Computed values

compound & symmetry & method & shear modulus of elasticity [GPa] & modulus of elasticity [GPa] \\
\hline
RbTi3Bi5 & P6/mmm & r2SCAN+rVV10 & 15 & 39 \\